DFT results

harmonic transition-state theory on RPBE//rev-vdW-DF2 predicts that *CH3C(N)CHO → *CH3C(CH)N + *O over Cu(111) has a log10(k_1/s⁻¹), forward step, T = 200 °C of -11.2, a log10(k_1/s⁻¹), forward step, T = 300 °C of -7.0, a log10(k_1/s⁻¹), forward step, T = 400 °C of -4.1 and a log10 of the site-normalized backward rate constant in s⁻¹ at unit coverages, 300 °C of 4.6.
harmonic transition-state theory on RPBE//rev-vdW-DF2 gives the elementary step CH3CHC* → CH2CHC* + H* on Si-terminated MoSi2(10-11) (hexagonal phase) (remark: the surface itself rearranges) a log10(k_1/s⁻¹), forward step, T = 200 °C of -2.3, a log10(k_1/s⁻¹), forward step, T = 300 °C of 0.3, a log10(k_1/s⁻¹), forward step, T = 400 °C of 2.2 and a log10 of the site-normalized backward rate constant in s⁻¹ at unit coverages, 300 °C of 3.0.
harmonic transition-state theory on rev-vdW-DF2 gives the elementary step CH3CH* + O* → CH2CH* + OH* on W(110) (remark: this method missed its lab check on barriers) a log10 of the forward rate constant in s⁻¹ at 200 °C, per site at unit coverages of -0.9, a log10 of the forward rate constant in s⁻¹ at 300 °C, per site at unit coverages of 1.6, a log10 of the forward rate constant in s⁻¹ at 400 °C, per site at unit coverages of 3.3 and a log10 of the site-normalized backward rate constant in s⁻¹ at unit coverages, 300 °C of 5.6.
harmonic transition-state theory on optB88-vdW//rev-vdW-DF2 gives the elementary step N2H4* → NH2NH* + H* on Ru(0001) precovered with 1.9 cyclopentadienyl groups per nm² (slab cell with a surface area of 1.59 nm²) (remark: the same calculation in rev-vdW-DF2 missed its lab check on clean surfaces' barriers) a log10(k_1/s⁻¹), forward step, T = 200 °C of 6.7, a log10(k_1/s⁻¹), forward step, T = 300 °C of 7.9, a log10(k_1/s⁻¹), forward step, T = 400 °C of 8.8 and a log10 of the site-normalized backward rate constant in s⁻¹ at unit coverages, 300 °C of 0.4.